interstitial H near the interface of HfO2/SiO2 on Si0.75Ge0.25(001) strained to Si, 6.6 Å into the Si0.75Ge0.25 from interface 4, the lower (001) face of Si0.75Ge0.25 against SiO2, bonded to 2 Si at charge +1, bonded to 1 Si at charge -1 by TASK (remark: one site in one model; shallow levels aren't counted) → stable charge state q at EF = EV (Si₀.₇₅Ge₀.₂₅) 1 e, q(EF = E_CBM), Si₀.₇₅Ge₀.₂₅ -1 e
H interstitial near the interface of SiO₂ and Si₀.₇₅Ge₀.₂₅(110) strained to Si, 0.6 Å into the Si0.75Ge0.25 from interface 2, bonded to 1 O at charge +1, bonded to 1 Si at charge -1 by HISS (remark: one site in one model; shallow levels aren't counted; its depth differs with its charge) → stable charge state q at EF = EV (Si₀.₇₅Ge₀.₂₅) 1 e, q(EF = E_CBM), Si₀.₇₅Ge₀.₂₅ -1 e
interstitial H near the interface of pseudomorphic Si on Si0.75Ge0.25(001), 8.2 Å into the Si0.75Ge0.25 from interface 1, bonded to 2 Si at charge +1, bonded to 1 Si at charge -1 by TASK (remark: one site in one model; shallow levels aren't counted) → stable charge state q at EF = EV (Si₀.₇₅Ge₀.₂₅) 1 e, q(EF = E_CBM), Si₀.₇₅Ge₀.₂₅ -1 e